We ran PBE on high quartz (silica) (+3% (10-10) biaxial strain) and found that its strain energy is 15.79 meV per atom and its mean in-plane stress σ<sub>∥</sub> (positive = tensile) is 5.994 GPa.

When orthorhombic ordered Mg<sub>0.75</sub>Zn<sub>0.25</sub>S<sub>0.75</sub>Se<sub>0.25</sub> (#25) (-3% (001) biaxial strain) is calculated with PET-MAD-S 1.6 (machine-learned potential), the strain energy is 8.322 meV per atom and the mean in-plane stress σ<sub>∥</sub> (positive = tensile) is -2.015 GPa.

We ran MACE-MPA-0 (machine-learned potential) on MgHgSeTe (R3m) (-1.5% uniaxial strain along [1-100]) and found that its strain energy is 0.922 meV per atom and its uniaxial stress (+ tensile, − compressive) is -0.602 GPa.

When Rb2PdI6 (Fm-3m) (-1.5% uniaxial strain along [111]) is calculated with PET-OMat-S (machine-learned potential), the strain energy is 0.433 meV per atom and the uniaxial stress (+ tensile, − compressive) is -0.218 GPa.

We ran PET-OMAD-S (machine-learned potential) on Ta2O5 (Pmmn) (+1.5% uniaxial strain along [010]) (remark: doubtful) and found that its strain energy is 2.338 meV per atom and its uniaxial stress (+ tensile, − compressive) is 3.672 GPa.

We ran PBE on a 2D sheet of CoCdBr<sub>4</sub> (biaxially strained in plane by -2%) (remark: doubtful) and found that its strain energy is 4.883 meV per atom.

We ran PET-OMat-S (machine-learned potential) on rhombohedral ordered Hf<sub>0.6</sub>Zr<sub>0.4</sub>N (#166) (+3% [010] uniaxial strain) and found that its strain energy is 9.760 meV per atom and its uniaxial stress (+ tensile, − compressive) is 8.836 GPa.

We ran PBE on monoclinic ordered GeS<sub>0.25</sub>Se<sub>1.75</sub> (#5) (+1.5% (010) biaxial strain) and found that its strain energy is 1.657 meV per atom and its mean in-plane stress σ<sub>∥</sub> (positive = tensile) is 0.592 GPa.

We ran PBEsol on rhombohedral ScLa<sub>3</sub>O<sub>6</sub> (#146) (+0.8% (0001) biaxial strain) and found that its strain energy is 1.477 meV per atom and its mean in-plane stress σ<sub>∥</sub> (positive = tensile) is 1.891 GPa.

When trigonal ordered ZnS<sub>0.5</sub>Se<sub>0.25</sub>Te<sub>0.25</sub> (#156) (uniaxial ε_[0001] = +4.5%, ε<sub>⊥</sub> = 0) is calculated with Stillinger-Weber (force field), the strain energy is 16.31 meV per atom and the uniaxial stress (+ tensile, − compressive) is 4.815 GPa.

When YRu3Si2 (P6/mmm) (-3% biaxial strain in the (10-10) plane) is calculated with PBEsol, the strain energy is 31.34 meV per atom and the mean in-plane stress σ<sub>∥</sub> (positive = tensile) is -10.96 GPa.

We ran PET-OMat-S (machine-learned potential) on a 2D sheet of ordered NbMoS<sub>2.5</sub>Se<sub>1.5</sub> (biaxially strained in plane by +1%) and found that its strain energy is 2.160 meV per atom and its mean normal membrane stress (tension positive) is 1.084 N/m.

We ran PET-OMAD-S (machine-learned potential) on rhombohedral ordered In<sub>0.4</sub>Al<sub>0.6</sub>P<sub>0.6</sub>As<sub>0.4</sub> (#160) (+2.4% (0001) biaxial strain) and found that its strain energy is 11.81 meV per atom and its mean in-plane stress σ<sub>∥</sub> (positive = tensile) is 3.266 GPa.

We ran EAM (force field) on tetragonal AlCuCoW (#99) (+2% [100] uniaxial strain) and found that its strain energy is 0.805 meV per atom and its uniaxial stress (+ tensile, − compressive) is 0.944 GPa.

We ran PBE on WVS2Te2 (P3m1) (+4.5% biaxial strain in the (0001) plane, other dimensions held) (remark: doubtful: it includes the strain energy of another functional's geometry) and found that its strain energy is -4.366 meV per atom.

We ran PET-OMat-S (machine-learned potential) on trigonal PdNa<sub>2</sub>C<sub>2</sub> (#164) (+1.2% (0001) biaxial strain) and found that its strain energy is 1.094 meV per atom and its mean in-plane stress σ<sub>∥</sub> (positive = tensile) is 0.752 GPa.